Co₄MnS₈ in #12 was studied in DFT-r2SCAN, where its energy of formation equals -0.53 eV/atom.
CsNiAcF₆ in #74 was studied in r2SCAN+U, where its quadrupole coupling size (Ni) equals 16.0 MHz, its highest NQR line (Ni) equals 7.99 MHz, its field gradient Vzz (Ac) equals -26.0 ×10²¹ V/m² and its field gradient's asymmetry (Ac) equals 0.88.
Ag2S3 in Fdd2 was studied in r2SCAN+rVV10, where its mean Bader charge (Ag) equals 0.41 e and its mean Bader charge (S) equals -0.27 e.
La3ReO6Cl3 in P63/m was studied in DFT-r2SCAN, where its energy above hull equals 0.0 meV/atom, its cohesive energy equals 6.09 eV/atom, its density equals 6.36 g/cm³ and its formation energy with spin-orbit coupling equals -2.990 eV/atom.
bismuth manganite (BiMnO₃) in #15 was studied in r2SCAN+U, where its electron mass (at 28° from the normal to the ab plane) equals 0.63 m_e, its electron mass (along b) equals 1.2 m_e and its electron mass (at 28° from a) equals 6.2 m_e.
Within r2SCAN+rVV10 shifted to the HSE06 gap, MgGa₂Cl₈ in #15 is found to have a refractive index at 589 nm (nearly perpendicular to the bc plane) of 1.73, a refractive index at 589 nm (along b) of 1.75 and a refractive index at 589 nm (at 3° from c) of 1.76.
Within r2SCAN+rVV10, K₂PuSbS₄ in #10 is found to have a sizes of spin moments (with spin-orbit coupling, Pu) of 4.54 μB.
Within DFT-r2SCAN, Mg2MnPt9 in P4/mmm is found to have a theoretical band gap of 0.00 eV.
Y6PN2S2 in C2/m was studied in DFT-r2SCAN, where its states at the Fermi level equals 0.38 per eV per atom.
ordered CaNi₂Sb₁.₅As₀.₅ in #115 was studied in DFT-r2SCAN, where its permittivity at 633 nm (ε1) equals -3.2 and its permittivity at 633 nm (ε2) equals 8.6.
ordered Cs₁.₅K₀.₅CrO₄ in #164 was studied in DFT-r2SCAN, where its energy above hull equals 5 meV/atom, its cohesive energy equals 4.49 eV/atom and its density equals 3.91 g/cm³.
Within DFT-r2SCAN, La₃CO₂ in #70 is found to have an interband ε2 (0.5 eV) of 8.3, an interband ε2 (0.75 eV) of 2.0, an interband ε2 (1 eV) of 1.0, an interband ε2 (1.25 eV) of 1.9, an interband ε2 (1.5 eV) of 3.6 and an interband ε2 (2 eV) of 4.1.
CrRh6Ir2 in C2/m was studied in DFT-r2SCAN, where its states at the Fermi level per eV per atom of its element (Cr 3d) equals 0.92, its states at the Fermi level per eV per atom of its element (Rh 4d) equals 1.00 and its states at the Fermi level per eV per atom of its element (Ir 5d) equals 1.07.
Within r2SCAN+U+rVV10, NiCrCl6 in P-31m is found to have a volume of 22.3 Å³/atom.
Ca2Ni12P7 in P-6 was studied in DFT-r2SCAN, where its plasma frequency equals 2.51 eV, its rms Fermi velocity equals 2.03 ×10⁵ m/s, its resistivity times mean free path equals 17.6 ×10⁻¹⁶ Ω m², its lowest plasma frequency equals 1.85 eV, its highest plasma frequency equals 3.47 eV and its resistivity times mean free path along best axis equals 10.1 ×10⁻¹⁶ Ω m².
SrRh₆P₄ in #187 was studied in DFT-r2SCAN, where its interband ε2 (0.5 eV) equals 54, its interband ε2 (0.75 eV) equals 29, its interband ε2 (1 eV) equals 18, its interband ε2 (1.25 eV) equals 17, its interband ε2 (1.5 eV) equals 20 and its interband ε2 (2 eV) equals 21.
CsAcO2 in P63/mmc was studied in DFT-r2SCAN, where its volume equals 22.8 Å³/atom.
Ni₅Si₂ in #15 was studied in DFT-r2SCAN, where its reflectance (450 nm) equals 42 %, its reflectance (550 nm) equals 53 %, its reflectance (633 nm) equals 57 % and its reflectance (650 nm) equals 58 %.
LaMnRuP₂ in #119 was studied in DFT-r2SCAN, where its energy of formation equals -1.06 eV/atom.
CaYAg₂ in #123 was studied in DFT-r2SCAN, where its resistivity times mean free path along worst axis equals 13.3 ×10⁻¹⁶ Ω m².
Am(HF)(BF4)2F in P21/m was studied in DFT-r2SCAN, where its other spins edge below the valence band top equals 3.25 eV and its other spins edge above the conduction band bottom equals 2.58 eV.
Within r2SCAN+rVV10, KYCuS₃ in #11 is found to have a width of hyperbolic range of 0.16 eV and a mean interband ε2 from 800 to 2500 nm of 2.6.
ordered Zr₀.₂₅Ti₀.₇₅Ru in #47 was studied in DFT-r2SCAN, where its theoretical band gap equals 0.00 eV.
Within DFT-r2SCAN, Ca₃Pt₂Sn₇ in #65 is found to have a wavelength (dip in reflectance) of 460 nm and a reflectance (dip in reflectance) of 49 %.